DFT results

crystal  symmetry  system  method  remark  result
Mg3La4Y  P4/mmm  (110) surface, 10.9 Å film  HSEsol  -  electronic density of states near the Fermi level (within about 0.2 eV) 0.916 states/eV per atom
Ag5Cu6Al  Cm  neutral silver antisite on the copper site (site 1 of 6), 36-atom supercell  r2SCAN meta-GGA  doubtful  electronic density of states near the Fermi level (within about 0.4 eV) 0.260 states/eV per atom